Computed values

SnPt$_6$Ba$_2$As [C2/m]
functional: DFT-r2SCAN
spectral reflectance R(λ) at 450 nm: 52 %
spectral reflectance R(λ) at 550 nm: 54 %
spectral reflectance R(λ) at 633 nm: 54 %
spectral reflectance R(λ) at 650 nm: 54 %

ZrCaAs [I4/mmm]
functional: DFT-r2SCAN
spectral reflectance R(λ) at 450 nm: 31 %
spectral reflectance R(λ) at 550 nm: 38 %
spectral reflectance R(λ) at 633 nm: 37 %
spectral reflectance R(λ) at 650 nm: 39 %

La3Pd4Si4 [Immm]
functional: DFT-r2SCAN
spectral reflectance R(λ) at 450 nm: 39 %
spectral reflectance R(λ) at 550 nm: 37 %
spectral reflectance R(λ) at 633 nm: 45 %
spectral reflectance R(λ) at 650 nm: 48 %

Sr3Mg2Zn7 [R-3m]
functional: DFT-r2SCAN
spectral reflectance R(λ) at 450 nm: 63 %
spectral reflectance R(λ) at 550 nm: 72 %
spectral reflectance R(λ) at 633 nm: 75 %
spectral reflectance R(λ) at 650 nm: 76 %

SnCu$_4$Ca$_2$As$_3$ [P$\bar{4}$m2]
functional: DFT-r2SCAN
spectral reflectance R(λ) at 450 nm: 41 %
spectral reflectance R(λ) at 550 nm: 36 %
spectral reflectance R(λ) at 633 nm: 39 %
spectral reflectance R(λ) at 650 nm: 40 %

Sn$_3$AuAs [C2/m]
functional: r2SCAN+rVV10
spectral reflectance R(λ) at 450 nm: 51 %
spectral reflectance R(λ) at 550 nm: 53 %
spectral reflectance R(λ) at 633 nm: 54 %
spectral reflectance R(λ) at 650 nm: 55 %

Ga$_5$Pd [P2$_1$/m]
functional: DFT-r2SCAN
spectral reflectance R(λ) at 450 nm: 68 %
spectral reflectance R(λ) at 550 nm: 69 %
spectral reflectance R(λ) at 633 nm: 62 %
spectral reflectance R(λ) at 650 nm: 62 %

ordered MgIn$_{0.8}$Al$_{0.2}$ [P4/mmm]
functional: DFT-r2SCAN
spectral reflectance R(λ) at 450 nm: 87 %
spectral reflectance R(λ) at 550 nm: 81 %
spectral reflectance R(λ) at 633 nm: 70 %
spectral reflectance R(λ) at 650 nm: 68 %

AgRu$_2$Sc$_8$ [Imm2]
functional: DFT-r2SCAN
spectral reflectance R(λ) at 450 nm: 49 %
spectral reflectance R(λ) at 550 nm: 51 %
spectral reflectance R(λ) at 633 nm: 51 %
spectral reflectance R(λ) at 650 nm: 51 %

marcasite-type ruthenium dinitride
functional: DFT-r2SCAN
spectral reflectance R(λ) at 450 nm: 46 %
spectral reflectance R(λ) at 550 nm: 55 %
spectral reflectance R(λ) at 633 nm: 60 %
spectral reflectance R(λ) at 650 nm: 60 %

Ga$_9$Pd$_2$Lu$_3$ [Immm]
functional: DFT-r2SCAN
spectral reflectance R(λ) at 450 nm: 59 %
spectral reflectance R(λ) at 550 nm: 62 %
spectral reflectance R(λ) at 633 nm: 63 %
spectral reflectance R(λ) at 650 nm: 63 %

Ba3AuAl4 [Pmmn]
functional: DFT-r2SCAN
spectral reflectance R(λ) at 450 nm: 48 %
spectral reflectance R(λ) at 550 nm: 49 %
spectral reflectance R(λ) at 633 nm: 51 %
spectral reflectance R(λ) at 650 nm: 51 %

Al$_2$Ag$_9$Ca$_3$ [Immm]
functional: DFT-r2SCAN
spectral reflectance R(λ) at 450 nm: 74 %
spectral reflectance R(λ) at 550 nm: 78 %
spectral reflectance R(λ) at 633 nm: 78 %
spectral reflectance R(λ) at 650 nm: 78 %

Ga$_3$Ta [I4/mmm]
functional: DFT-r2SCAN
spectral reflectance R(λ) at 450 nm: 58 %
spectral reflectance R(λ) at 550 nm: 52 %
spectral reflectance R(λ) at 633 nm: 52 %
spectral reflectance R(λ) at 650 nm: 53 %

ZnCu$_6$Ni$_5$ [Cmmm]
functional: DFT-r2SCAN
spectral reflectance R(λ) at 450 nm: 56 %
spectral reflectance R(λ) at 550 nm: 61 %
spectral reflectance R(λ) at 633 nm: 64 %
spectral reflectance R(λ) at 650 nm: 65 %

AlNiFe$_2$ [P4/mmm]
functional: DFT-r2SCAN
spectral reflectance R(λ) at 450 nm: 57 %
spectral reflectance R(λ) at 550 nm: 52 %
spectral reflectance R(λ) at 633 nm: 59 %
spectral reflectance R(λ) at 650 nm: 61 %